Q: What does DFT-LDA give for the (001) surface of IrRh8 (I4/mmm) (3.8 Å film)?
A: The density of states within about 0.2 eV of the Fermi level is 2.211 states/eV per atom.

Task: estimate the HSE06 hybrid DFT result for the Pd_{Zn} defect in monoclinic zinc metavanadate (ZnV2O6) (No. 5) (1-in-4 replacement) (remark: doubtful: it includes the strain energy of another functional's geometry).
Answer: substitution energy 2.53 eV